Computed values

PBE0-D3(BJ)//ωB97X-D3(BJ) run on gas-phase silylation WH2Cp2 + Si2Cl6 → WH(SiCl3)Cp2 + SiHCl3 (remark: not checked against measurements) finished: reaction enthalpy at 298 K = -79.2 kJ/mol
PBE0-D3(BJ) on r2SCAN+rVV10 geometries run on Y2O3 in non-crystalline form, reaction Y-O + H2 → Y-H + H-O of one molecule with one Y-O bond, lowest found in a search over such bonds (remark: the same calculation in r2SCAN+rVV10 missed its lab check on reaction energies; a learned potential made the glass; the search is unsure in glasses with a metal; the attacked bond doesn't fully break) finished: reaction energy (from the free gas and the empty glass, negative if favourable) = -0.27 eV
HSE06 run on wurtzite AlN (space group P63mc), Li on Al's site next to S on N's site, charge +2, spin 3/2, about C3v symmetry, nucleus: Al with 4 N at 1.87 to 1.89 Å, 1.89 Å from the atom with the most spin, mean of 6 alike (remark: the ground state is unsure; the isotropic part lacks core polarization) finished: isotropic ²⁷Al hyperfine coupling a = -9.22 MHz, axial ²⁷Al hyperfine coupling b (A∥ = a + 2b) = 0.29 MHz
r2SCAN+rVV10 run on single Pb atom adsorbed on clean InP(110) (remark: this method missed its lab check on barriers) finished: hopping diffusion barrier in the easiest direction = 0.423 eV, hopping diffusion barrier in the second easiest direction = 0.956 eV
one-shot HSE06 on r2SCAN+rVV10 orbitals and geometries run on antipolar Pbca ZrO2 (211) slab in vacuum (5 cation layers), indexed on a 10.1 × 5.3 × 5.1 Å cell, with 3 HF taken up on each face per 91 Å² cell (remark: this method missed its lab check; sensitive to the arrangement of H; the k-mesh can miss a band edge) finished: ionisation energy (from the bulk band edge, mean of both faces) = 7.92 eV
rev-vdW-DF2 run on the reaction Ni(CH3N(CH3)CH2CHN(CH3)CH3)Cl2* → NiCl2* + CH3N(CH3)CH2CHN(CH3)CH3* on Ni/Si-terminated NiSi(010) (axes b < a < c) (remark: this method puts whole depositions too far uphill) finished: reaction energy (each species adsorbed separately) = -0.99 eV
HSE06-D3(BJ)//r2SCAN+rVV10 run on Ge(111):H (1 H per top Ge), etch step (*Ge)SiH(OH)2 + H2O(g) → *GeH + SiH(OH)3(g) (H2O breaking the last Si-Ge back bond), 1.25 nm² cell (remark: its k-points omit Γ, so the gap may be too wide) finished: lowest unoccupied level of the slab (after the step, with any gaseous product gone, relative to vacuum) = -3.05 eV
ωB97M-V//r2SCAN+rVV10 run on LaCl3(10-10) slab, reaction LaBr2* + Cl* → La vacancy + LaClBr2(g) at a top La atom (originally bonded to 8 Cl), 1.96 nm² cell (remark: not checked against measurements) finished: desorption energy of the etch product = 5.51 eV
r2SCAN+rVV10 run on bare Cu(111), reaction H2O → OH* + H* (dissociative adsorption), 0.88 nm² cell (remark: this method missed its lab check on barriers) finished: activation barrier (from the adsorbed state) = 1.19 eV, transition-state energy (relative to the separated reactants) = 0.76 eV, reverse barrier = 1.33 eV, overall barrier (largest rise from any state to a later one) = 1.19 eV
HSE06 (relaxed in HSE06) run on a-In-Ga-O (In:Ga = 1:5) containing an F_i defect, mean over sites (remark: a learned potential made the glass; not checked against measurements; a lower hop is often missed; one hop doesn't show how mobile it is) finished: lowest single-hop barrier (charge -1, F moves to another place) = 0.91 eV
r2SCAN+rVV10 run on monoclinic (P21/c) ZrO2 with Sr on 3.12% of the cation sites, compensating vacancies on 1.56% of the O sites and uncompensated vacancies on 1.56% of the O sites, stress-free, one quasi-random Zr31SrO62 cell finished: density = 5.772 g/cm³, effective polar phonon frequency = 345 cm-1
HSE06-D3(BJ)//r2SCAN+rVV10 with a ωB97M-V cluster correction run on β-Si3N4(0001) with a mixed termination of 6.0 NH2 nm⁻² and 6.0 NH nm⁻², etch step (*N)2(*NH)GeF + HCl(g) → (*N)2GeClF···*NH2 (HCl adding across the Ge-N back bond (to *NH); Ge in place of the reacting Si atom), 1.50 nm² cell (remark: r2SCAN+rVV10 missed its lab check on barriers; a higher saddle may lie on the way; a proton is already shared or passed in the adsorbed state) finished: activation barrier (from the adsorbed state) = 1.39 eV
rev-vdW-DF2 run on SiH3CH3* on Si-terminated tetragonal MoSi2(112) with Mo* preadsorbed at 19.4 nm⁻², 1.24 nm² cell (remark: an adsorbed state may be short-lived; it may split as it lands) finished: shortest bond from adsorbate Si to surface Mo = 2.74 Å, shortest bond from adsorbate H to surface Mo = 1.80 Å, C-H bond length within the adsorbate = 1.10 Å, C-Si bond length within the adsorbate = 1.89 Å, longest Si-H bond length within the adsorbate = 1.84 Å
r2SCAN molecular dynamics run on Si(110), with one H on each top Si atom, then modified (added HF: 4.8 per nm²), recoil ejection of SiF3 from the surface, kick along the outward normal to the group SiF3 as a whole, which has 1 Si-Si bond to the surface and whose Si lies 1.43 Å below the highest atom, 1.25 nm² cell at 0 K, one trajectory after a recoil of 5.905 eV finished: rise of the SiF3 (at 14.8 fs) = 0.53 Å, rise of the SiF3 (at 29.8 fs) = 1.03 Å, rise of the SiF3 (at 46.3 fs) = 1.51 Å, rise of the SiF3 (at 65.8 fs) = 2.00 Å, rise of the SiF3 (at 91.3 fs) = 2.52 Å, rise of the SiF3 (at 125.8 fs) = 3.00 Å
r2SCAN+rVV10 run on sphalerite-structure AlN:(In,La) with 8.33 at.% In and 8.33 at.% La relative to all cations, stress-free, one quasi-random Al40In4La4N48 cell finished: mean Bader charge of Al = 2.48 e, mean Bader charge of La = 1.79 e, mean Bader charge of In = 1.48 e, mean Bader charge of N = -2.34 e
RPBE//r2SCAN+rVV10 run on hydroxylated alpha-Al2O3 (0001) surface with 15.3 bridging OH groups per square nanometre, reaction O-H* + B2H6 → O-B2H5* + H2 (first ligand exchange), 1.37 nm² cell (remark: r2SCAN+rVV10 missed its lab check on barriers; a lower path may exist; other bonds change too) finished: activation barrier (largest rise from a minimum to a saddle) = 1.96 eV
r²SCAN run on V_O with added H near the a-Al2O3/a-SiO2 interface, 1.2 Å into the amorphous Al2O3 from interface 2 (remark: one site in one model; a lower structure may be missing; not checked against measurements) finished: binding energy (positive if bound) relative to interstitial H 4.3 Å into the amorphous SiO2 (Fermi level at mid-gap of amorphous Al2O3) = 1.08 eV
rev-vdW-DF2 run on surface reaction H2(ad) → 2 H(ad) on Mo(321) with coadsorbed cyclopentadienyl at 2.4 nm⁻², 1.67 nm² cell (remark: not checked against measurements; the layer has a lower arrangement that the search missed) finished: reaction energy (each species adsorbed separately) = -1.01 eV
optB88-vdW//rev-vdW-DF2 run on the reaction Ir(EtCp)(CO)2* + O* → Ir(cyclo[C(CHCH3)CHCHCHCH])(CO)2* + OH* on Ir(111) precovered with 7.4 O per nm², 1.61 nm² cell (remark: the same calculation in rev-vdW-DF2 missed its lab check on clean surfaces' barriers; the clean surface's cell may differ in width) finished: energy of the transition state less that on the clean surface, both relative to the gas = 2.33 eV
ωB97M-V/SMD//B3LYP-D4 run on Si–N bond cleavage in Si(NH2)2(OH)-NH2 (a silicon nitride cluster model) by HF2⁻ with NH4⁺ in aqueous solution, 3 further explicit waters, etchant at 1 mol/L, its parts already together, associative path (remark: this method missed its lab check; ωB97M-V's Si-N barriers are far below those from measured etch rates) finished: gas-phase electronic part of the Gibbs energy barrier at 25 °C = -1.7 kJ/mol, continuum solvation part of the Gibbs energy barrier at 25 °C = 33.0 kJ/mol, zero-point part of the Gibbs energy barrier at 25 °C = -8.5 kJ/mol, thermal enthalpy part of the Gibbs energy barrier at 25 °C = -0.4 kJ/mol, entropic (-TΔS) part of the Gibbs energy barrier at 25 °C = 1.8 kJ/mol
transition-state theory with Eckart tunneling on PW6B95-D3(BJ)//ωB97X-D3(BJ) run on the gas-phase protolysis Nb((CH3)3CN)(N(CH3)2)3 + (CH3)2NNH2 → Nb(CH3N(CH3)NH)((CH3)3CN)(N(CH3)2)2 + HN(CH3)2 (remark: the same calculation in ωB97M-V missed its lab check on rates) finished: log10 of the rate constant in cm³ molecule⁻¹ s⁻¹ (100 °C, high-pressure limit) = -20.2, log10 of the rate constant in cm³ molecule⁻¹ s⁻¹ (200 °C, high-pressure limit) = -19.4, log10 of the rate constant in cm³ molecule⁻¹ s⁻¹ (300 °C, high-pressure limit) = -18.9, log10 of the rate constant in cm³ molecule⁻¹ s⁻¹ (400 °C, high-pressure limit) = -18.5
r2SCAN+rVV10 run on Pbcn-phase HfO2 with In substituting 6.25% of the cations, compensated by O vacancies at 1.56% of O sites, clamped to the polar phase's (001) plane at -2% biaxial strain, in its own lowest orientation, one quasi-random Hf30In2O63 cell finished: volume per cation site = 36.02 Å³, mean in-plane stress (positive if tensile) = -2.9 GPa
r2SCAN+rVV10 run on bare Ta(110), surface Ta atom (bonded to 10 Ta, and to Cl of the adsorbate; level with the adsorbate-free surface's top heavy atom; one of 3 alike) beside reacted SiMe3Cl (split into C3H9Si (on Ta) and Cl (on Ta)), coverage 0.81 per nm² (remark: other products may be lower) finished: shortest bond length Ta-Ta = 2.79 Å, longest bond length Ta-Ta = 3.30 Å, bond length Ta-Cl (to the adsorbate) = 2.67 Å
r²SCAN run on amorphous oxide with a metal composition of In:Ga:Zn = 1:2:1, O atom (bonded to 1 In, 2 Ga and 1 Zn; 2.51 Å from the defect) at interstitial H (charge +1; as a hydroxyl; nearest metals Ga at 2.4 Å, Ga at 2.5 Å, Zn at 2.9 Å, In at 3.1 Å and Ga at 3.2 Å) (remark: not checked against measurements; a learned potential made the glass; without the cell's charged background, about 0.2 eV higher per unit of positive charge; with the core hole its sign may differ) finished: initial-state O 1s binding-energy shift (relative to its element's mean in the defect-free film) = 0.50 eV, initial-state O 1s binding-energy shift (relative to the same atom without the defect) = -0.11 eV